Calculated properties

We ran r2SCAN+rVV10 on rhombohedral ordered Ga1.5Al0.5O3 [R3] and found that its ΔH_f is -2.44 eV/atom. When a sheet of rhombohedral PtSnMoSe6 [R3] (1 monolayer) is calculated with DFT-LDA (remark: doubtful), the valence band maximum below the vacuum level is 5.45 eV. When a sheet of ordered W0.5Mo0.5Te2 is calculated with optB88-vdW (remark: doubtful: it includes the strain energy of another functional's geometry), the ΔH_f is -0.07 eV/atom. When a (100) film of LaMnAs (about 8 Å thick (on the ordered crystal's own axes)) is calculated with PBE+U, the electronic density of states near the Fermi level (within about 0.2 eV) is 0.882 states/eV per atom, the DOS spin polarization near E_F is -16.71 % and the highest spin moment of any atom is 1.876 Bohr magnetons. We ran LAK on a neutral germanium vacancy defect (site 2 of 3) in hexagonal ordered Ge0.75Si0.25 [P-6m2] (simulation box of 32 atoms) and found that its calculated widest gap in the density of states around E_F is 0.288 eV and its calculated HOMO-LUMO gap is 0.288 eV. Measurements on VF2 (P42/mnm) find a = 4.804, c = 3.237 Å (rutile) and a density of 3.96 g/cm³ (293 K). We ran GGA-PBE on rutile-type vanadium difluoride and found that its cell parameter a is 4.835 Å, its unit-cell edge length c is 3.290 Å, its mass density is 3.840 g/cc, its average nearest-neighbor distance is 2.096 Å and its smallest interatomic separation is 2.096 Å. We ran MACE-MPA-0 (machine-learned potential) on neutral hydrogen at an interstitial site in 4H-germanium (vs. pure elements, 32 atoms/cell) and found that its E_f is 1.17 eV. When hexagonal Ba4Nb2O9 [P6_3/m] is calculated with HSE03, the calculated widest gap in the density of states around E_F is 4.890 eV and the calculated HOMO-LUMO gap is 4.890 eV.